DFT results

| Formula | Case | Functional | Remark | Result |
|---|---|---|---|---|
| body-centered cubic Ta(110)/bixbyite Gd$_{2}$O$_{3}$(110) stack | - | r²SCAN+rVV10 | this method failed a lab check: work of separation | ideal work of separation 1.77 J m⁻² |
| SrVO$_{3}$/Cd$_{2}$SeTe(001) contact | - | r²SCAN with HSE06 band edges | this method failed its lab check | n-type SBH -0.06 eV; p-type SBH 1.15 eV |
| Ni$_{2}$Si/H-terminated diamond(100) contact | - | r²SCAN with HSE06 band edges | this method failed its lab check | n-type SBH 4.92 eV; p-type SBH 0.38 eV |
| Ti$_{2}$Ga/InP(100) contact | - | r²SCAN with HSE06 band edges | this method failed its lab check | n-type SBH 0.31 eV; p-type SBH 1.03 eV |
| Ru on AlSb(110) | - | r²SCAN with HSE06 band edges | this method failed a lab check: a barrier's change between two contacts on one III–V crystal; this method failed a lab check: a barrier's change between two nitrides or other such compounds on Si or Ge | n-type SBH 0.63 eV; p-type SBH 0.94 eV |
| interface between a-Ge$_{0.8}$Si$_{0.2}$O$_{2}$ and 4H-SiC | - | dielectric-dependent PBE0 | a learned potential made the glass | theoretical band-gap energy of the gate insulator 7.137 eV |
| orthorhombic Ti$_{3}$B$_{4}$(001)/cubic HfO$_{2}$(111) stack | - | r²SCAN+rVV10 | this method failed a lab check: work of separation | ideal work of separation 2.07 J m⁻² |
| hexagonal YB$_{2}$(10$\bar{1}$1)/hexagonal Pr(0001) stack | - | r²SCAN+rVV10 | - | ideal work of separation 2.15 J m⁻²; shortest distance across the interface 2.69 Å; contact potential V$_{c}$ -0.10 eV |
| tetragonal TiAlN$_{2}$(001) [rock salt (100)]/tetragonal SrTiN$_{2}$(001) stack | - | r²SCAN+rVV10 | - | shortest distance across the interface 1.90 Å; interface dipole potential 1.05 eV |
| NbRh3 on AlGaN2(0001) | - | r2SCAN | - | energy per unit interface area 1.90 J m⁻² |
| bilayer with Mo$_{0.75}$W$_{0.25}$Se$_{2}$ on top of PtSeS | - | r²SCAN+rVV10 with HSE06 band edges | this method failed a lab check: barrier for holes | valence-band edge of the bottom layer above that of the top layer -1.088 eV |
| GaS on GeH | - | r²SCAN+rVV10 with HSE06 band edges | this method failed a lab check: barrier for holes | valence-band edge of the bottom layer above that of the top layer 1.704 eV |
| Sb-doped NiGe(101)/Ge(111) interface (Sb on Ge site) | 1.79×10¹⁴ per cm² | HSE06 | a coarse k-mesh; an idealized interface; the same calculation in r2SCAN failed its lab check | ΔΦ$_{Bn}$ (doped − undoped) 0.08 eV |
| AlRu/a-Al$_{2}$O$_{3}$ | - | r2SCAN | a learned potential made the glass; this method failed a lab check: effective work function on HfO₂ | eWF 3.817 eV |
| amorphous-SiO$_{2}$/mostly crystalline HfO$_{2}$ interface with an oxide layer of In and Ho in a 75:25 ratio | - | r²SCAN with HSE06's opening | a learned potential made the glass; 4f levels left out | theoretical energy gap of the slab 4.119 eV |
| Rh$_{2}$Ge/InP(100) contact | - | r²SCAN with HSE06 band edges | this method failed a lab check: a barrier's change between two contacts on one III–V crystal; this method failed a lab check: a barrier's change between two nitrides or other such compounds on Si or Ge | n-type SBH 0.49 eV; p-type SBH 0.84 eV |